Computed values

With rVV10, we obtain for Hg$_3$Sb$_2$BrCl [P1] (remark: doubtful: the cell and its end members may not have kept one structure) an excess enthalpy over a mechanical mixture of P$\bar{1}$ Hg$_3$Sb$_2$Br$_2$ and P$\bar{1}$ Hg$_3$Sb$_2$Cl$_2$ of -1.370 meV/atom.